CrSCl [P3m1], 2D sheet, 3-layer-thick film
functional: HSE06 hybrid DFT
net magnetization: 1.0 Bohr magnetons per atom

hexagonal Gd2O3 (0001) surface [P-3m1], 5.8 Å thick film
functional: DFT (PBEsol)
net magnetization: 2.8 Bohr magnetons per atom

Au4Pd4Cr [I4/mmm]
functional: DFT (PBEsol)
remark: not the ground state
net magnetization: 0.4 Bohr magnetons per atom

Co2Mn3 (001) surface [C2/c], 5.8 Å thick film
functional: PBEsol+SOC
remark: doubtful
net magnetization: 1.4 Bohr magnetons per atom

PdCeP (11-20) surface [P63/mmc], 6.2 Å thick film
functional: DFT (PBEsol)
net magnetization: 0.3 Bohr magnetons per atom

FeMnB3 [Cmcm]
functional: r2SCAN meta-GGA
net magnetization: 0.8 Bohr magnetons per atom

CoPd2 [C2/m], (001) surface, 11.9 Å film
functional: HSE06 hybrid DFT
remark: doubtful: the cells may be in different spin or electronic states, so their differences needn't come from the stated change
net magnetization: 1.0 Bohr magnetons per atom

Ni2Co2Ru [C2/m]
functional: HSE06 hybrid DFT
net magnetization: 1.4 Bohr magnetons per atom

GaMnB (100) surface [Cmmm], 8.4 Å thick film
functional: DFT (PBEsol)
net magnetization: 0.3 Bohr magnetons per atom

ZrTi2CrN4 [R3m]
functional: r2SCAN meta-GGA
net magnetization: 0.3 Bohr magnetons per atom

MnPt5Ni6 [Cmmm]
functional: r2SCAN meta-GGA
net magnetization: 0.9 Bohr magnetons per atom

MnAl, (100) film, about 8 Å thick (on the ordered crystal's own axes), with Sn for the outermost Al
functional: DFT (PBEsol)
net magnetization: 1.2 Bohr magnetons per atom

VF3 [Pnma]
functional: GAM
net magnetization: 0.5 Bohr magnetons per atom

FeCoNi3 [I4mm], (110) surface, 5.2 Å film
functional: r2SCAN meta-GGA
net magnetization: 1.5 Bohr magnetons per atom

AlCo3Ti2 [Cmmm]
functional: r2SCAN+rVV10
net magnetization: 0.3 Bohr magnetons per atom

gamma′-Co3Ta (311) surface, 5.4 Å thick film
functional: r2SCAN meta-GGA
net magnetization: 0.7 Bohr magnetons per atom

AgCo (10-10) surface [P-3m1], 9.3 Å thick film
functional: DFT (PBEsol)
net magnetization: 0.8 Bohr magnetons per atom

Ni3Co4 [Immm]
functional: r2SCAN meta-GGA
net magnetization: 1.4 Bohr magnetons per atom

PtCoNi6 [P-6m2]
functional: HSE06 hybrid DFT
remark: doubtful: the cell isn't fully relaxed
net magnetization: 1.0 Bohr magnetons per atom

CuMg2As2O8 (001) surface [P-1], 12.4 Å thick film
functional: HISS
net magnetization: 0.1 Bohr magnetons per atom

NiPd2Pt2Fe5 (110) surface [P4mm], 5.6 Å thick film
functional: DFT (PBEsol)
net magnetization: 1.7 Bohr magnetons per atom

Co5Ir (010) surface [Cm], 3.8 Å thick film
functional: HSE06 hybrid DFT
net magnetization: 1.9 Bohr magnetons per atom

Mn2Co4SiGe [P4/mmm]
functional: DFT (PBEsol)
net magnetization: 1.2 Bohr magnetons per atom

MnFe2Co, (11-20) film, about 7 Å thick, with Ni for the outermost Mn
functional: DFT (PBEsol)
remark: doubtful
net magnetization: 1.1 Bohr magnetons per atom